Calculated properties

Y$_2$AuCu$_4$Ga$_3$ (P$\bar{4}$m2, #115) / r2SCAN+SOC / density of states N(E) averaged over approximately E$_F$ ± 0.4 eV: 0.491 states/eV per atom
AuAg$_2$ (I4/mmm, #139), Pd on the Ag site ($\mathrm{Pd_{Ag}}$), substituted fraction x = 1/18 / MVS (remark: doubtful) / density of states N(E) averaged over approximately E$_F$ ± 0.4 eV: 0.242 states/eV per atom
SrScSn(100) (P4/nmm, #129), film thickness 4.8 Å / DFT (r2SCAN) / E$_{vac}$ − E$_F$: 2.75 eV
W$_4$Mo$_3$C$_7$ (P$\bar{6}$m2, #187), Hf on the W site ($\mathrm{Hf_{W}}$) (site 2 of 2), 25% Hf doping / WC / density of states N(E) averaged over approximately E$_F$ ± 0.4 eV: 0.331 states/eV per atom
PbGe2Br6 (C2/m) / mBEEF / CBM effective mass: 0.47 m_0
ScCoCuSn (F-43m), neutral Sn-on-Sc antisite, 32-atom cell / DFT (PBEsol) (remark: doubtful: the cells may differ in a second way, such as a distortion that only some of them made, so their differences needn't come from the stated change) / density of states N(E) averaged over approximately E$_F$ ± 0.4 eV: 0.652 states/eV per atom
BeTlSbCl6 (P3), sheet, 1 layer / HSE12s / calculated VBM–CBM gap: 4.03 eV
BaMnS$_2$O$_8$ (P321, #150), neutral Mn-on-S antisite defect ($\mathrm{Mn_{S}}$), 36-atom simulation cell / r2SCAN+rVV10 / calculated largest spacing between adjacent energy levels near the Fermi level: 1.691 eV / calculated ε(lowest unoccupied) − ε(highest occupied): 0.000 eV